DFT results

At the LAK with a full core hole on r2SCAN geometries level, an O atom (neighbours Ga at 2.01 Å (which has 5 O), In at 2.07 Å (5 O), In at 2.08 Å (6 O), Zn at 2.18 Å (5 O)) in a-InGaZnO (In:Ga:Zn = 2:1:1) (1 eV broadening applied, energies calibrated with the experimental ZnO peak, for defect-free quenched realization 2 after reorganising to a lower-energy structure) (remark: such values missed their lab check; a learned potential made the glass) shows an E_onset (O K-edge, σ = 0.25 Mb) of 532.22 eV, an O K-edge XAS centroid (528–548 eV) of 538.60 eV, a X-ray absorption peak energy Ep (O K edge, 1st of 3 peaks) of 534.5 eV, an O K-edge XAS peak position (peak 2 of 3) of 538.7 eV and a position of the 3rd of 3 oxygen K-edge X-ray absorption peaks of 541.8 eV.

According to r2SCAN with a full core hole, the mean spectrum of 8 random O atoms in low-density amorphous structure of InGaZnO4 at 5.24 grams per cubic centimetre (pristine, quenched model 4, 1 eV broadening, energies calibrated against the measured ZnO peak) (remark: such values missed their lab check; a learned potential made the glass) has an E_onset (O K-edge, σ = 0.25 Mb) of 531.95 eV, an O K-edge XAS centroid (528–548 eV) of 538.51 eV and a photon energy hν of the single maximum in the O K-edge photoabsorption cross-section of 534.1 eV.

According to r2SCAN with half a core hole, an O atom (of a hydroxyl; neighbours Ga at 2.07 Å (which has 5 O), In at 2.23 Å (6 O), In at 2.25 Å (5 O); H at 0.978 Å; 0.98 Å from the defect) at interstitial H (charge +1; as a hydroxyl; nearest metals Ga at 2.5 Å, In at 2.7 Å, Zn at 2.7 Å, In at 2.9 Å and Ga at 2.9 Å) in a-InGaZnO (In:Ga:Zn = 1:2:1) (spectrum broadened by 1 eV, photon energies calibrated using the experimental ZnO peak) (remark: such values missed their lab check; a learned potential made the glass) has an E_onset (O K-edge, σ = 0.25 Mb) of 533.60 eV, an O K-edge XAS centroid (528–548 eV) of 540.42 eV, a X-ray absorption peak energy Ep (O K edge, 1st of 3 peaks) of 538.8 eV, an O K-edge XAS peak position (peak 2 of 3) of 541.8 eV and a position of the 3rd of 3 oxygen K-edge X-ray absorption peaks of 545.6 eV.

At the LAK with a full core hole on r2SCAN geometries level, an O atom (neighbours Ga at 1.91 Å (which has 4 O), Zn at 2.04 Å (4 O), In at 2.14 Å (5 O), In at 2.21 Å (6 O); 3.8 Å from the defect) at an O vacancy (charge +2; the missing O was bonded to 2 In, 1 Ga and 1 Zn; nearest metals Ga at 2.3 Å, In at 2.3 Å, In at 2.5 Å, Zn at 2.7 Å and In at 3.6 Å) in a-InGaZnO (In:Ga:Zn = 4:1:1) (spectrum broadened by 1 eV, photon energies calibrated using the experimental ZnO peak) (remark: such values missed their lab check; a learned potential made the glass; includes a lasting rearrangement of the glass) shows an E_onset (O K-edge, σ = 0.25 Mb) of 532.25 eV, an O K-edge XAS centroid (528–548 eV) of 538.75 eV, a X-ray absorption peak energy Ep (O K edge, 1st of 3 peaks) of 534.0 eV, an O K-edge XAS peak position (peak 2 of 3) of 540.3 eV and a position of the 3rd of 3 oxygen K-edge X-ray absorption peaks of 545.0 eV.

At the r2SCAN with half a core hole level, an O atom (neighbours Ga at 1.85 Å (which has 5 O), Zn at 1.97 Å (4 O), Zn at 2.02 Å (4 O), In at 2.25 Å (4 O); 2.87 Å from the defect) at an O vacancy (charge 0; the missing O was bonded to 2 In and 1 Ga; nearest metals In at 1.5 Å, In at 1.6 Å, Ga at 2.9 Å, Ga at 3.1 Å and In at 3.4 Å) in a-InGaZnO (In:Ga:Zn = 3:1:2) (spectrum broadened by 1 eV, photon energies calibrated using the experimental ZnO peak) (remark: such values missed their lab check; a learned potential made the glass; it may ionize in a larger cell; includes a lasting rearrangement of the glass) shows an E_onset (O K-edge, σ = 0.25 Mb) of 531.84 eV, an O K-edge XAS centroid (528–548 eV) of 539.25 eV, a X-ray absorption peak energy Ep (O K edge, 1st of 3 peaks) of 535.9 eV, an O K-edge XAS peak position (peak 2 of 3) of 540.2 eV and a position of the 3rd of 3 oxygen K-edge X-ray absorption peaks of 543.1 eV.

According to r2SCAN with half a core hole, an O atom (neighbours Ga at 1.83 Å (which has 4 O), In at 2.19 Å (6 O), In at 2.24 Å (6 O), Zn at 2.33 Å (5 O)) in a-InGaZnO (In:Ga:Zn = 4:2:3) (pristine, quenched model 3, 1 eV broadening, energies calibrated against the measured ZnO peak) (remark: such values missed their lab check; a learned potential made the glass) has an E_onset (O K-edge, σ = 0.25 Mb) of 532.14 eV, an O K-edge XAS centroid (528–548 eV) of 538.44 eV, a X-ray absorption peak energy Ep (O K edge, 1st of 2 peaks) of 534.3 eV and an O K-edge XAS peak position (peak 2 of 2) of 538.4 eV.

According to r2SCAN with a full core hole, an O atom (neighbours In at 2.12 Å (which has 6 O), In at 2.19 Å (6 O), In at 2.20 Å (6 O)) in a-InGaZnO (In:Ga:Zn = 10:1:1) (pristine, quenched model 1, 1 eV broadening, energies calibrated against the measured ZnO peak) (remark: such values missed their lab check; a learned potential made the glass) has an E_onset (O K-edge, σ = 0.25 Mb) of 531.15 eV, an O K-edge XAS centroid (528–548 eV) of 538.19 eV, a X-ray absorption peak energy Ep (O K edge, 1st of 3 peaks) of 533.2 eV, an O K-edge XAS peak position (peak 2 of 3) of 536.9 eV and a position of the 3rd of 3 oxygen K-edge X-ray absorption peaks of 540.3 eV.

According to LAK with a full core hole on r2SCAN geometries, an O atom (neighbours Ga at 1.89 Å (which has 4 O), Zn at 2.03 Å (4 O), Ga at 2.15 Å (5 O), In at 2.17 Å (5 O)) in amorphous In-Ga-Zn oxide (In:Ga:Zn = 1:1:4) (defect-free, quenched sample 3, 1 eV broadening, energy scale calibrated to ZnO's measured peak) (remark: such values missed their lab check; a learned potential made the glass) has an E_onset (O K-edge, σ = 0.25 Mb) of 532.31 eV, an O K-edge XAS centroid (528–548 eV) of 538.73 eV, a X-ray absorption peak energy Ep (O K edge, 1st of 3 peaks) of 534.7 eV, an O K-edge XAS peak position (peak 2 of 3) of 540.2 eV and a position of the 3rd of 3 oxygen K-edge X-ray absorption peaks of 544.3 eV.

At the r2SCAN with half a core hole level, an O atom (neighbours Ga at 1.89 Å (which has 4 O), Zn at 1.91 Å (5 O), In at 2.11 Å (5 O), In at 2.29 Å (5 O)) in amorphous In-Ga-Zn oxide (In:Ga:Zn = 3:1:1) (defect-free, quenched sample 4, 1 eV broadening, energy scale calibrated to ZnO's measured peak) (remark: such values missed their lab check; a learned potential made the glass) shows an E_onset (O K-edge, σ = 0.25 Mb) of 532.56 eV, an O K-edge XAS centroid (528–548 eV) of 538.83 eV and a photon energy hν of the single maximum in the O K-edge photoabsorption cross-section of 537.2 eV.

According to LAK with a full core hole on r2SCAN geometries, an O atom (neighbours Zn at 1.88 Å (which has 4 O), Zn at 1.91 Å (4 O), In at 2.07 Å (5 O); 3.73 Å from the defect) at an O vacancy (charge 0; the missing O was bonded to 3 In; nearest metals In at 2.0 Å, Zn at 2.2 Å, In at 2.4 Å, In at 2.5 Å and In at 2.9 Å) in a-InGaZnO (In:Ga:Zn = 5:1:3) (spectrum broadened by 1 eV, photon energies calibrated using the experimental ZnO peak) (remark: such values missed their lab check; a learned potential made the glass; the structure isn't a minimum in HSE06; it may ionize in a larger cell) has an E_onset (O K-edge, σ = 0.25 Mb) of 531.44 eV, an O K-edge XAS centroid (528–548 eV) of 538.50 eV, a X-ray absorption peak energy Ep (O K edge, 1st of 3 peaks) of 536.5 eV, an O K-edge XAS peak position (peak 2 of 3) of 540.0 eV and a position of the 3rd of 3 oxygen K-edge X-ray absorption peaks of 546.5 eV.

According to LAK with a full core hole on r2SCAN geometries, an O atom (neighbours Zn at 1.94 Å (which has 4 O), Zn at 2.01 Å (5 O), Zn at 2.04 Å (4 O), In at 2.05 Å (4 O)) in a-InGaZnO (In:Ga:Zn = 5:1:6) (pristine, quenched model 4, 1 eV broadening, energies calibrated against the measured ZnO peak) (remark: such values missed their lab check; a learned potential made the glass) has an E_onset (O K-edge, σ = 0.25 Mb) of 531.70 eV, an O K-edge XAS centroid (528–548 eV) of 538.63 eV, a X-ray absorption peak energy Ep (O K edge, 1st of 3 peaks) of 535.2 eV, an O K-edge XAS peak position (peak 2 of 3) of 540.5 eV and a position of the 3rd of 3 oxygen K-edge X-ray absorption peaks of 547.1 eV.

At the LAK with a full core hole on r2SCAN geometries level, an O atom (neighbours Ga at 1.78 Å (which has 4 O), Ga at 1.91 Å (5 O), In at 2.15 Å (6 O)) in amorphous In-Ga-Zn oxide (In:Ga:Zn = 2:1:2) (defect-free, quenched sample 4, 1 eV broadening, energy scale calibrated to ZnO's measured peak) (remark: such values missed their lab check; a learned potential made the glass) shows an E_onset (O K-edge, σ = 0.25 Mb) of 532.44 eV, an O K-edge XAS centroid (528–548 eV) of 539.03 eV, a X-ray absorption peak energy Ep (O K edge, 1st of 3 peaks) of 534.3 eV, an O K-edge XAS peak position (peak 2 of 3) of 537.9 eV and a position of the 3rd of 3 oxygen K-edge X-ray absorption peaks of 541.7 eV.

At the r2SCAN with a full core hole level, an O atom (neighbours In at 2.05 Å (which has 4 O), In at 2.07 Å (5 O), In at 2.08 Å (5 O)) in amorphous In2O3 (defect-free, quenched sample 2, 1 eV broadening, energy scale calibrated to ZnO's measured peak) (remark: such values missed their lab check; a learned potential made the glass) shows an E_onset (O K-edge, σ = 0.25 Mb) of 531.43 eV, an O K-edge XAS centroid (528–548 eV) of 538.29 eV, a X-ray absorption peak energy Ep (O K edge, 1st of 4 peaks) of 534.0 eV, an O K-edge XAS peak position (peak 2 of 4) of 537.4 eV, a position of the 3rd of 4 oxygen K-edge X-ray absorption peaks of 539.4 eV and an O K-edge XANES peak energy (peak 4 of 4) of 546.2 eV.

According to LAK with a full core hole on r2SCAN geometries, an O atom (neighbours Ga at 1.85 Å (which has 5 O), Ga at 1.85 Å (5 O), Ga at 1.96 Å (5 O)) in amorphous Ga2O3 (defect-free, quenched sample 2, 1 eV broadening, energy scale calibrated to ZnO's measured peak) (remark: such values missed their lab check; a learned potential made the glass) has an E_onset (O K-edge, σ = 0.25 Mb) of 532.72 eV, an O K-edge XAS centroid (528–548 eV) of 539.22 eV, a X-ray absorption peak energy Ep (O K edge, 1st of 3 peaks) of 534.5 eV, an O K-edge XAS peak position (peak 2 of 3) of 539.2 eV and a position of the 3rd of 3 oxygen K-edge X-ray absorption peaks of 547.1 eV.

At the r2SCAN with a full core hole level, an O atom (neighbours Zn at 1.94 Å (which has 4 O), Zn at 1.99 Å (4 O), Zn at 2.00 Å (4 O), Zn at 2.22 Å (5 O)) in amorphous In-Zn oxide (In:Zn = 1:3) (defect-free, quenched sample 2, 1 eV broadening, energy scale calibrated to ZnO's measured peak) (remark: such values missed their lab check; a learned potential made the glass) shows an E_onset (O K-edge, σ = 0.25 Mb) of 531.91 eV, an O K-edge XAS centroid (528–548 eV) of 538.32 eV, a X-ray absorption peak energy Ep (O K edge, 1st of 3 peaks) of 534.1 eV, an O K-edge XAS peak position (peak 2 of 3) of 541.7 eV and a position of the 3rd of 3 oxygen K-edge X-ray absorption peaks of 543.7 eV.

According to r2SCAN with a full core hole, an O atom (neighbours In at 2.11 Å (which has 5 O), In at 2.18 Å (5 O), In at 2.28 Å (5 O), In at 2.46 Å (6 O)) in amorphous In-Zn oxide (In:Zn = 1:1) (defect-free, quenched sample 3, 1 eV broadening, energy scale calibrated to ZnO's measured peak) (remark: such values missed their lab check; a learned potential made the glass) has an E_onset (O K-edge, σ = 0.25 Mb) of 531.51 eV, an O K-edge XAS centroid (528–548 eV) of 537.64 eV, a X-ray absorption peak energy Ep (O K edge, 1st of 3 peaks) of 533.3 eV, an O K-edge XAS peak position (peak 2 of 3) of 535.4 eV and a position of the 3rd of 3 oxygen K-edge X-ray absorption peaks of 544.9 eV.

According to r2SCAN with half a core hole, an O atom (neighbours Ga at 1.81 Å (which has 4 O), Zn at 1.91 Å (4 O), In at 2.11 Å (6 O)) in amorphous In-Ga-Zn oxide (In:Ga:Zn = 2:2:1) (defect-free, quenched sample 3, 1 eV broadening, energy scale calibrated to ZnO's measured peak) (remark: such values missed their lab check; a learned potential made the glass) has an E_onset (O K-edge, σ = 0.25 Mb) of 532.12 eV, an O K-edge XAS centroid (528–548 eV) of 539.06 eV, a X-ray absorption peak energy Ep (O K edge, 1st of 2 peaks) of 534.0 eV and an O K-edge XAS peak position (peak 2 of 2) of 538.3 eV.